revTPSS predicts that the scandium gallium antimonide ScGaSb₂ (space group R-3m, #166) has an electronic density of states near the Fermi level (within about 0.4 eV) of 0.614 states/eV per atom.